* CsMoO3 (space group P21/m, No. 11): PET-OMat-S (machine-learned potential) volume 25.9 Å³ per atom
* CoAgAl2 (space group Cmme, No. 67): r²SCAN volume 13.7 Å³ per atom
* Hf3N2 (space group R-3c, No. 167): SevenNet-l3i5 (machine-learned potential) volume 14.0 Å³ per atom
* Y3CoTe (space group P21/m, No. 11): PET-OMat-S (machine-learned potential) volume 25.9 Å³ per atom